First-principles data

Task: estimate the r2SCAN meta-GGA result for lutetium bismuthide in #221.
Answer: volumetric mass density 11.46 g/cc, mean nearest-neighbour distance 3.306 angstrom, a 3.817 angstrom and ⟨dNN⟩ (Lu site, 8-fold coordination) 3.306 angstrom

Q: What does r2SCAN+D3(BJ) give for Zr2SnS2Se4 in P3m1?
A: The volumetric mass density is 5.059 g/cc, the mean nearest-neighbour distance is 2.653 angstrom, the a is 3.759 angstrom, the c-axis lattice parameter is 18.27 angstrom and the ⟨dNN⟩ (Sn site, 6-fold coordination) is 2.693 angstrom.

Task: estimate the r2SCAN+rVV10 result for C7 Si2 Ta5 in #160.
Answer: volumetric mass density 10.35 g/cc, mean nearest-neighbour distance 1.924 angstrom, a 2.827 angstrom, c-axis lattice parameter 72.72 angstrom and average distance from the Ta site to its first coordination shell 2.730 angstrom

Q: What does DFT (PBEsol) give for Co3 Fe2 Ni4 in #12?
A: The volumetric mass density is 9.127 g/cc, the mean nearest-neighbour distance is 2.442 angstrom, the a is 7.854 angstrom, the b-axis length is 3.476 angstrom, the c-axis lattice parameter is 7.394 angstrom and the ∠(a, c) of the conventional cell is 109.4 degrees.

Q: What does r2SCAN meta-GGA give for Ag1 Co1 Ni6 in #10?
A: The volumetric mass density is 9.412 g/cc, the mean nearest-neighbour distance is 2.456 angstrom, the a is 4.423 angstrom, the b-axis length is 2.528 angstrom, the c-axis lattice parameter is 8.301 angstrom and the ∠(a, c) of the conventional cell is 99.41 degrees.

Q: What does r2SCAN meta-GGA give for platinum in #225 (ε_[001] = -2.4%, uniaxial)?
A: The volumetric mass density is 21.18 g/cc, the mean nearest-neighbour distance is 2.771 angstrom, the min. Pt–1NN distance is 2.771 angstrom, the longest center-to-vertex distance in the Pt coordination polyhedron is 2.819 angstrom and the strain averaged over the two transverse directions is 1.089 %.
Measurements on unstrained Pt (Fm-3m) find a density of 21.37 g/cm³ (298 K).

Task: estimate the r2SCAN+rVV10 result for Ga2 Mn2 S5 in #164 (AFM, alternating (11-20) planes).
Answer: volumetric mass density 3.818 g/cc and mean nearest-neighbour distance 2.341 angstrom
As measured, Ga2 Mn2 S5 (trigonal, P-3m1) has a density of 3.73 g/cm³.

Task: estimate the r2SCAN meta-GGA result for AuCu in Pm-3m (+2.4% biaxial strain in the (001) plane).
Answer: volumetric mass density 14.86 g/cc, mean nearest-neighbour distance 2.667 angstrom, min. Au–1NN distance 2.667 angstrom, longest center-to-vertex distance in the Au coordination polyhedron 2.667 angstrom and out-of-plane strain normal to (001) -4.417 %
Experimentally, unstrained AuCu (tetra-auricupride, P4/mmm) has a density of 15.03 g/cm³.